Al (space group Fm3̄m), randomly distributed substitutional I on Al sites, N_defects/N_sites = 2.9/100 / DFT (PBEsol) (remark: many defects may have changed form on relaxing; a cell changed shape, which a film might not allow) / typical distance from I to the nearest I 3.78 Å / typical distance from I to the nearest Al 2.80 Å / typical distance from Al to the nearest Al 2.78 Å